Computed values

At the r2SCAN meta-GGA level, S_Se in nickel cobalt selenide NiCo2Se4 (I41/amd) (1 in 16) shows an a of 6.924 angstrom, a c of 9.794 angstrom, an average distance from the dopant site to its 4 nearest neighbors of 2.247 angstrom and a volume change per atom of -0.987 %.
At the r2SCAN meta-GGA level, Va_Y^{0} (14-fold site) in yttrium silicide Y3Si (Pnma) (32-atom cell) shows a density of states N(E) averaged over approximately EF ± 0.4 eV of 1.141 states/eV per atom.
At the rVV10 level, a free-standing 2D crystal of palladium sulfide Pd2S3 (Pmmn) (1 layer) shows a formation energy from the elements of -0.25 eV atom⁻¹.
At the r2SCAN meta-GGA level, Ir_Co^{0} in Ir2Rh9Co intermetallic (P4/mmm) (48-atom cell) (remark: not the ground state) shows an average outward breathing displacement of the defect's nearest neighbours of 0.012 angstrom and a maximum host-atom displacement of 0.025 angstrom.
At the r2SCAN+D3(BJ) level, a free-standing 2D crystal of Sn2SSe3 (P-1) (1 layer) shows a formation energy from the elements of -0.40 eV atom⁻¹.
At the DFT (PBEsol) level, CaB2C2 (I4/mcm) shows an atomic volume of 10.4 Å^3/atom.
At the r2SCAN meta-GGA level, a neutral Co vacancy in Co3GaAl3 (R-3m) (28-atom cell) shows a density of states N(E) averaged over approximately EF ± 0.4 eV of 0.402 states/eV per atom, a spin polarization near the Fermi level of 14.97 %, a cell spin magnetic moment of 2.666 μ_B and a maximum local spin moment of 0.493 μ_B.
At the HSE06 hybrid DFT level, F_i^{0} in Ag2TeS (Pc) (32-atom cell) shows a calculated widest gap in the density of states around EF of 0.683 eV and a calculated highest occupied to lowest unoccupied eigenvalue gap of 0.000 eV.
According to DFT-LDA, the strontium iridium silicide Sr2Ir2Si (C2/c) (remark: doubtful: it includes the strain energy of another functional's geometry) has a formation energy from the elements of -0.58 eV atom⁻¹.
At the HSE06 hybrid DFT level, Ag substituting for Zn (6-fold site) in Zn2TiO4 (P4322) (1 in 8) shows a calculated widest gap in the density of states around EF of 1.434 eV, a calculated highest occupied to lowest unoccupied eigenvalue gap of 1.434 eV, a cell spin magnetic moment of 1 μ_B and a maximum local spin moment of 0.506 μ_B. Experiment gives undoped Zn2TiO4 (cubic inverse spinel, Fd-3m) an optical gap of 3.44 eV (direct Tauc plot, phase assigned within multiphase powder, diffuse reflectance Tauc plot).
According to HISS+SOC, the cadmium zinc telluride CdZn4Te5 (I-4) has a calculated energy gap of 2.03 eV.
According to HSE06 hybrid DFT, Ca_Mg in MgCN2 (R-3m) (1 in 16) (remark: doubtful: it includes the strain energy of another functional's geometry) has a substitution energy of -0.68 eV.
At the EV93 level, the (110) surface of TiNb2CN2 (I4/mmm) (8.7 Å film) shows a density of states N(E) averaged over approximately EF ± 0.2 eV of 0.418 states/eV per atom.
According to SevenNet-l3i5 (machine-learned potential), RuIrO4 (Cmmm) has a bulk modulus K of 256 GPa.
At the r2SCAN+rVV10 level, Pt3TiTeSe7 (Cm) shows an atomic volume of 22.8 Å^3/atom.
According to DFT (PBEsol), Hf4SnC2Se (P-6m2) has a density of states N(E) averaged over approximately EF ± 0.2 eV of 0.324 states/eV per atom, a shear modulus (VRH average) of 104.9 GPa, an isotropic Young's modulus in the Voigt–Reuss–Hill (VRH) scheme of 257.3 GPa, an elastic constant C11 of 275.8 GPa, an elastic constant C12 of 79.37 GPa and an elastic constant C13 of 102.4 GPa.
At the HSE06 hybrid DFT level, VAu3 intermetallic (P4/nmm) shows a density of states N(E) averaged over approximately EF ± 0.2 eV of 0.477 states/eV per atom.
At the BLYP level, Va_Pb^{0} (site 4 of 4) in Pb8SSe7 (Pmmm) (32-atom cell, from the pure elements) (remark: doubtful: it includes the strain energy of another functional's geometry) shows a formation enthalpy of 1.64 eV.
According to DFT-LDA, Tl_Rb (site 2 of 2) in cesium rubidium iodide CsRb4I5 (R-3m) (1 in 12) (remark: doubtful: it includes the strain energy of another functional's geometry) has a substitution energy of 2.06 eV.
At the r2SCAN meta-GGA level, Hf4SbAsP2 (P-6m2) shows a density of states N(E) averaged over approximately EF ± 0.2 eV of 0.211 states/eV per atom.
At the DFT (PBEsol) level, Sr2Si2S3O3 (Fmmm) shows an atomic volume of 14.6 Å^3/atom.
According to DFT (PBEsol), BiTeS2O (P4/nmm) has an atomic volume of 20.3 Å^3/atom.
At the BEEF-vdW level, YFe4Sn6 intermetallic (I-42m) shows a density of states N(E) averaged over approximately EF ± 0.4 eV of 0.764 states/eV per atom, a spin polarization near the Fermi level of -27.11 % and a maximum local spin moment of 2.115 μ_B.
According to HISS, a Pb2Sn2SeTe3(010) slab (C2/m) (8.9 Å film) has a calculated direct band gap of 1.204 eV.
According to MACE-MPA-0 (machine-learned potential), Cu2RhTi2Al intermetallic (I4/mmm) has a shear modulus (VRH average) of 48.06 GPa, an isotropic Young's modulus in the Voigt–Reuss–Hill (VRH) scheme of 129.6 GPa, a largest normal-mode wavenumber at the simulation cell's Brillouin-zone center of 288.4 1/cm, a Poisson's ratio (Voigt–Reuss–Hill average) of 0.348, a polycrystalline longitudinal sound velocity of 5.483 km/s and a vt (polycrystal) of 2.648 km/s.
At the r2SCAN meta-GGA level, a (010)-oriented surface of Sr2AuIn3 intermetallic (Cm) (9.7 Å film) shows an average nearest-neighbor distance of 3.016 angstrom, an extent of the slab's atomic coordinates along the surface normal of 7.996 angstrom and a closest atom–atom distance of 2.801 angstrom.
At the AM05 level, AgPd7 intermetallic (C2/m) (remark: doubtful: it includes the strain energy of another functional's geometry) shows a ΔE_mix vs. P63/mmc Ag and P63/mmc Pd of -13.43 meV per atom.
According to DFT (PBEsol), a (110)-oriented surface of Pd5Ni intermetallic (P4/mmm) (7.7 Å film) has a magnetic moment per atom of 0.37 μ_B/atom.
According to SevenNet-l3i5 (machine-learned potential), Nb_Sc in scandium cobalt antimonide ScCo4Sb2 (P42/mnm) (1 in 4) has a substitution energy of 2.08 eV.
At the rVV10 level, a sheet of GaSe2 (P-1) (1 layer) shows a hole effective mass (harmonic mean over directions) of 1.898 mₑ.
At the PBEsol+D3 level, Mg_Ge^{0} in MgAl2GeN4 (Pm) (32-atom cell) shows a cell spin magnetic moment of 2 μ_B and a maximum local spin moment of 0.736 μ_B.
At the r2SCAN meta-GGA level, MgSc2Pt2 (P4/mbm) (remark: doubtful) shows a density of states N(E) averaged over approximately EF ± 0.2 eV of 0.820 states/eV per atom.